formula, space group, theory, remark, formation energy from the elements [eV per atom]
TiCoRhCu, F-43m, MACE-MPA-0 (machine-learned potential), -, -0.32
ZrRu3C, Pm-3m, SOGGA, -, -0.37
ordered Rb2S0.5Se0.5, P4/mmm, DFT-r2SCAN, -, -1.24
SiTiN2O, I4mm, DFT-r2SCAN, -, -1.75
CuGaSeTe, Cc, DFT-PBEsol, -, -0.33
Ca2Ir3Si, R-3m, vdW-DF2, -, -0.77
Zn3Mg3Se5Te, P3m1, DFT (LDA), doubtful: it includes the strain energy of another functional's geometry, -0.83
Ra4SO3, C2/m, r²SCAN+D4, -, -2.42
Ba2SrZr3O9, P3m1, OFR2, doubtful, -3.41
ordered Mg0.5Hg0.5Te, I-42d, r²SCAN+SOC, -, -0.63
HfGa7, Fm-3m, r²SCAN+SOC, -, -0.07
CaPd2Sb, R-3m, DFT-PBEsol, -, -0.72